DFT results

r2SCAN+rVV10 run on bare Mo(110), surface Mo atom (bonded to 10 Mo, and to O, W and Cl of the adsorbate; level with the adsorbate-free surface's top heavy atom; one of 2 alike) beside intact adsorbed WOCl4, coverage 0.89 per nm² (remark: partly dissociated, with a bond stretched by over 18%; at best metastable, as a reacted form is lower) finished: smallest bonded Mo–Mo distance = 2.59 angstrom, max. Mo-Mo bond distance = 3.39 angstrom, bond length between surface Mo and adsorbate O = 2.14 angstrom, bond length between surface Mo and adsorbate W = 2.52 angstrom, bond length between surface Mo and adsorbate Cl = 2.66 angstrom